monoclinic La<sub>3</sub>Rh<sub>4</sub>Zn<sub>7</sub> [#12] by DFT-r2SCAN => hyperbolic window width 0.00 eV, mean imaginary dielectric constant ε₂ due to interband transitions at wavelengths of 800 to 2500 nm 46
weberite Na<sub>2</sub>CuInF<sub>7</sub> by DFT-HSE06 => maximum absolute site-projected moment within Cu spheres 0.83 μB
cubic TaNi<sub>2</sub>Zn [#225] by DFT-r2SCAN => DOS at E<sub>F</sub> 0.81 per eV per atom
tetragonal Pt<sub>4</sub>Cu<sub>3</sub>Ga [#123] by DFT-r2SCAN => intensity reflection coefficient at 450 nm 52 %, intensity reflection coefficient at 550 nm 59 %, intensity reflection coefficient at 633 nm 64 %, intensity reflection coefficient at 650 nm 64 %